Computed values

When an O atom (bonded to 1 Ga and 3 Zn; 3.89 Å from the defect) at an O vacancy (charge 0; the missing O was bonded to 1 Ga and 3 Zn; nearest metals Ga at 1.4 Å, Zn at 2.0 Å, Zn at 2.4 Å, Zn at 2.5 Å and Ga at 3.4 Å) in a-GaZnO (Ga:Zn = 1:2) is calculated with r2SCAN (remark: such values missed their lab check; a learned potential made the glass; includes a lasting rearrangement of the glass), the ¹⁷O quadrupole coupling C_Q (eQV_zz/h) is -2.16 MHz and the quadrupolar asymmetry parameter η$_Q$ is 0.22. When an O atom (bonded to 1 In and 2 Ga; 2.50 Å from the defect) at interstitial H (charge -1; as H on metal; nearest metals In at 1.8 Å, Ga at 2.3 Å, Ga at 2.5 Å, In at 3.0 Å and In at 3.1 Å) in amorphous In-Ga oxide (In:Ga = 1:2) is calculated with HSE06 on r2SCAN geometries (remark: such values missed their lab check; a learned potential made the glass; usually not the lowest form at this charge), the ¹⁷O quadrupole coupling C_Q (eQV_zz/h) is 7.14 MHz.